Calculated properties

We ran r2SCAN meta-GGA on YIn₂ScO₆ (yttrium indium scandium oxide) (P1) (using the La₂YScO₆ cell parameters) and found that its softest optical mode frequency at q = 0 (negative if unstable) is 29.15 cm^-1, its average ε∞ is 4.479 and its long-wavelength refractive index n∞ averaged over polarisation directions is 2.116. We ran MACE-MPA-0 (machine-learned potential) on RbK4CuO2Se (P4/mmm) and found that its softest optical mode frequency at q = 0 (negative if unstable) is 48.38 cm^-1. We ran r2SCAN meta-GGA on ScBiO3 (Cc) (+3% biaxial strain in the (100) plane, other dimensions held) and found that its softest optical mode frequency at q = 0 (negative if unstable) is 53.75 cm^-1, its average ε∞ is 5.044 and its long-wavelength refractive index n∞ averaged over polarisation directions is 2.246. When intermetallic Ru₂Ga₃ (I4/mmm) is calculated with r2SCAN meta-GGA, the softest optical mode frequency at q = 0 (negative if unstable) is 109.6 cm^-1. When HgCd4STe4 (R3m) (+0.8% biaxial strain in the (0001) plane) is calculated with DFT (PBEsol), the softest optical mode frequency at q = 0 (negative if unstable) is 18.13 cm^-1. We ran PET-MAD-S 1.6 (machine-learned potential) on CdPb₃S₃Se (R3m) and found that its softest optical mode frequency at q = 0 (negative if unstable) is 36.54 cm^-1. When RbK₂TlBr₄ (rubidium potassium thallium bromide) (P2/m) (+3.6% biaxial strain in (001), no Poisson relaxation) is calculated with DFT (PBEsol), the softest optical mode frequency at q = 0 (negative if unstable) is 26.47 cm^-1, the average ε∞ is 2.962 and the long-wavelength refractive index n∞ averaged over polarisation directions is 1.721. We ran DFT (PBEsol) on BaMnGe (barium manganese germanide) (P4/nmm) (external pressure of 4 GPa) and found that its softest optical mode frequency at q = 0 (negative if unstable) is 75.74 cm^-1. When ordered Mg₀.₅Cd₀.₅O (Pmmn) is calculated with r2SCAN meta-GGA, the softest optical mode frequency at q = 0 (negative if unstable) is 97.24 cm^-1, the average κL at 300 K is 6.711 W m⁻¹ K⁻¹ and the mean κ_lat of the monoisotopic crystal at T = 300 K is 6.770 W m⁻¹ K⁻¹. We ran r2SCAN meta-GGA on intermetallic Au₆LiAg (Cmmm) (under uniaxial strain of -1.5% in the [010] direction) and found that its softest optical mode frequency at q = 0 (negative if unstable) is 51.35 cm^-1. We ran DFT (PBEsol) on BaNiF₆ (barium nickel fluoride) (R3̄m) (under uniaxial strain of +1% in the [11̄00] direction) and found that its softest optical mode frequency at q = 0 (negative if unstable) is -30.75 cm^-1, its average ε∞ is 3.165 and its long-wavelength refractive index n∞ averaged over polarisation directions is 1.779. When CuSnAsTe (R3m) is calculated with PET-OMAD-S (machine-learned potential), the softest optical mode frequency at q = 0 (negative if unstable) is 32.01 cm^-1. We ran vdW-DF3-opt1 on Pd2AuZn3 (P4/mmm) and found that its softest optical mode frequency at q = 0 (negative if unstable) is 58.27 cm^-1. We ran PET-OMat-S (machine-learned potential) on BaMgIn₂Ge (barium magnesium indium germanide) (Imm2) and found that its softest optical mode frequency at q = 0 (negative if unstable) is 26.49 cm^-1. We ran vdW-DF3-opt1 on HfSe (hafnium selenide) (I4₁md) (using the HfS cell parameters) and found that its softest optical mode frequency at q = 0 (negative if unstable) is 126.8 cm^-1. When Al₂TeSe₄ (I4/m) (under uniaxial strain of -3% in the [110] direction, other dimensions fixed) is calculated with DFT (PBEsol), the softest optical mode frequency at q = 0 (negative if unstable) is 93.09 cm^-1, the average ε∞ is 10.08 and the long-wavelength refractive index n∞ averaged over polarisation directions is 3.175. When Cu₃AlS₄ (copper aluminum sulfide) (I4̄2m) (under uniaxial strain of +0.75% in the [001] direction) is calculated with PET-MAD-S 1.6 (machine-learned potential), the softest optical mode frequency at q = 0 (negative if unstable) is 94.31 cm^-1. When KSrSCl (R3m) is calculated with r2SCAN meta-GGA, the softest optical mode frequency at q = 0 (negative if unstable) is 102.5 cm^-1, the average κL at 300 K is 2.835 W m⁻¹ K⁻¹, the phonon thermal conductivity perpendicular to the c-axis at 300 K is 3.447 W m⁻¹ K⁻¹, the c-axis lattice thermal conductivity at 300 K is 1.611 W m⁻¹ K⁻¹ and the mean κ_lat of the monoisotopic crystal at T = 300 K is 2.863 W m⁻¹ K⁻¹. When Sr₄Sb₂O (I4mm) (under uniaxial strain of -2% in the [001] direction) is calculated with DFT (PBEsol), the softest optical mode frequency at q = 0 (negative if unstable) is 44.06 cm^-1. We ran DFT (PBEsol) on MgAgPdZn (F-43m) and found that its softest optical mode frequency at q = 0 (negative if unstable) is 108.7 cm^-1, its λ is 0.319 and its electron mean free path at 300 K is 15.58 nm. We ran DFT (PBEsol) on CdSiN₂ (I4̄2d) (external pressure of 6 GPa) and found that its softest optical mode frequency at q = 0 (negative if unstable) is 128.6 cm^-1, its average κL at 300 K is 29.81 W m⁻¹ K⁻¹, its phonon thermal conductivity perpendicular to the c-axis at 300 K is 31.15 W m⁻¹ K⁻¹, its c-axis lattice thermal conductivity at 300 K is 27.14 W m⁻¹ K⁻¹ and its mean κ_lat of the monoisotopic crystal at T = 300 K is 31.96 W m⁻¹ K⁻¹. When Ba₄As₂HBr (R3̄m) (+1.5% biaxial strain parallel to (0001)) is calculated with DFT (PBEsol), the softest optical mode frequency at q = 0 (negative if unstable) is 38.86 cm^-1. When MgGa2Se4 (R-3m) is calculated with HSE06+D3, the softest optical mode frequency at q = 0 (negative if unstable) is 33.34 cm^-1. When hexagonal GaTe (P6₃/mmc) ([112̄0], [11̄00] shear strain component = +3.6%) is calculated with r2SCAN+D3(BJ), the softest optical mode frequency at q = 0 (negative if unstable) is 15.44 cm^-1. When intermetallic Mg₃PdZn₂ (P4/mmm) is calculated with PET-MAD-S 1.6 (machine-learned potential), the softest optical mode frequency at q = 0 (negative if unstable) is 93.17 cm^-1. When intermetallic Nb₄Mn (I4/m) (+2% biaxial strain parallel to (001)) is calculated with r2SCAN meta-GGA, the softest optical mode frequency at q = 0 (negative if unstable) is 148.9 cm^-1. When intermetallic Fe₇Al₂ (P3̄m1) (+1.2% biaxial strain parallel to (0001)) is calculated with DFT (PBEsol), the softest optical mode frequency at q = 0 (negative if unstable) is 130.1 cm^-1. When W₂ZnSi₃ (tungsten zinc silicide) (P4mm) is calculated with PET-OMat-S (machine-learned potential), the softest optical mode frequency at q = 0 (negative if unstable) is 113.5 cm^-1. When Cu₂TeF₆ (P3̄1m) is calculated with DFT (PBEsol), the softest optical mode frequency at q = 0 (negative if unstable) is -126.7 cm^-1. We ran optB88-vdW on VRuCo2 (P4/mmm) and found that its softest optical mode frequency at q = 0 (negative if unstable) is 159.4 cm^-1. When ZrNi2Si2 (I4/mmm) is calculated with HSE12s, the softest optical mode frequency at q = 0 (negative if unstable) is 176.1 cm^-1. When quaternary Heusler MnCoNiSn (F4̄3m) is calculated with DFT (PBEsol), the softest optical mode frequency at q = 0 (negative if unstable) is 179.8 cm^-1.